AlGa<sub>3</sub>Sb<sub>4</sub> [C222<sub>1</sub>] was studied in HSE06, where its computed maximum gap around the Fermi energy equals 1.023 eV and its computed E<sub>LUMO</sub> − E<sub>HOMO</sub> equals 1.023 eV.
Within HSE06, a neutral Al vacancy (8-fold site) in CaFe2Al3 [Cmcm] (24-atom cell) is found to have a density of states within about 0.4 eV of the Fermi energy of 0.337 states/eV per atom, a spin polarization P close to the Fermi level of -1.77 %, a total spin magnetic moment of the cell of 18.89 μ_B and a largest single-site spin moment (m<sub>max</sub>) of 2.653 μ_B.
Within PET-OMat-S (machine-learned potential), Be<sub>6</sub>NiZn [R-3m] is found to have a compression modulus of 130 GPa.
Within LDA, A15 trimolybdenum silicide [Pm-3n] is found to have a density of states within about 0.4 eV of the Fermi energy of 0.477 states/eV per atom.
Within r2SCAN+rVV10, In3AsS3 [Cm] is found to have an E<sub>form</sub> of -0.63 eV per atom.
A 2D slab of AsClSe [C2/m] (2 layers) was studied in rVV10, where its computed minimum direct band gap equals 1.381 eV.
Within PBEsol, C<sub>4</sub>MoSiW<sub>2</sub> [P3m1] is found to have a density of states within about 0.2 eV of the Fermi energy of 0.472 states/eV per atom, a shear modulus (VRH average) of 58.41 GPa, a Hill-averaged Young's modulus of 162.3 GPa, a C11 of 321.3 GPa, a C12 of 181.1 GPa and a C13 of 194.0 GPa.
Within HISS, a (11-20) film of In2Ga2P3As (about 10 Å thick (on the ordered crystal's own axes), with Sb for the outermost As) is found to have a computed minimum direct band gap of 2.127 eV.
Al<sub>2</sub>CaZn<sub>2</sub> [P4/nmm] was studied in HSE06 (remark: doubtful: it includes the strain energy of another functional's geometry), where its E<sub>form</sub> equals -0.24 eV per atom.
Within r2SCAN+SOC, B replacing N in CNNb<sub>2</sub> [Cmc2<sub>1</sub>] (1 in 8) is found to have a density of states within about 0.4 eV of the Fermi energy of 0.577 states/eV per atom.
Within WC, a neutral Al self-interstitial in Al<sub>11</sub>FeLa [P-1] (26-atom cell, from the pure elements) (remark: doubtful: it includes the strain energy of another functional's geometry) is found to have an E<sub>f</sub> of 2.40 eV.
A (11-20)-cut slab of AlInSc (about 14 Å thick, with Mg for the outermost Al) was studied in r2SCAN, where its vacuum work function equals 4.17 eV.
S replacing O (next to 2 Fe) in Ba<sub>3</sub>Fe<sub>2</sub>O<sub>9</sub>Zr [P-3m1] (3.7% S) was studied in HISS (remark: doubtful: the cells may differ in a second way, such as a distortion that only some of them made, so their differences needn't come from the stated change), where its computed maximum gap around the Fermi energy equals 1.562 eV, its computed E<sub>LUMO</sub> − E<sub>HOMO</sub> equals 1.562 eV and its largest single-site spin moment (m<sub>max</sub>) equals 3.978 μ_B.
La replacing Ba (6-fold site) in Ba<sub>4</sub>O<sub>6</sub>Rh [I4/mmm] (1 in 12) was studied in N12 (remark: doubtful: it includes the strain energy of another functional's geometry), where its substitution energy equals -2.60 eV.
Within SevenNet-0 (machine-learned potential), CGe<sub>3</sub>Si<sub>6</sub>Sn<sub>2</sub> [C2] is found to have a volume per atom of 20.9 A^3/atom.
Rb replacing Ba in BaCd<sub>2</sub> [Imma] (1 in 8) was studied in r2SCAN+SOC (remark: doubtful: it includes the strain energy of another functional's geometry), where its substitution energy equals 1.06 eV.